Calculated properties

r2SCAN run on MgFeCr4O8 (space group #44) finished: net magnetization = 0.3 μB/atom
r2SCAN run on MgLa2CrO6 (space group #148) finished: net magnetization = 0.2 μB/atom
PBE+U run on TlMnSnF7 (space group Cmcm) finished: net magnetization = 0.0 μB/atom
PBEsol run on MnTe (space group Cmcm), +4.5% biaxial strain in the (001) plane, other dimensions held finished: net magnetization = 0.0 μB/atom